compound; system; method; remark; shortest Mn–Se separation, defect charge +2 [Å]
rock salt PbSe; point defect Mn_{i}; HSE06 hybrid DFT; this charge state isn't settled; 2.56